Calculated properties

1. amorphous SiO2 surface with Si-CH3 species at an areal density of 4.1 nm⁻², C atom (in a molecule with no bond to the surface; bonded to H and 2 N; C-N 1.32 to 1.36 Å) of intact adsorbed 1,2,4-triazole, coverage 0.69 per nm²: r²SCAN ΔSCF on r²SCAN+rVV10 geometries (remark: not checked against measurements; one small patch, and a learned potential made the glass) core-level C 1s binding-energy shift (relative to C bonded to H and 2 N in gaseous triazole, 1.32 and 1.36 Å from its heavy neighbours) -1.63 eV, initial-state part of the C 1s shift (relative to C bonded to H and 2 N in gaseous triazole, 1.32 and 1.36 Å from its heavy neighbours) -0.47 eV, final-state (screening) part of the C 1s shift (relative to C bonded to H and 2 N in gaseous triazole, 1.32 and 1.36 Å from its heavy neighbours) -1.16 eV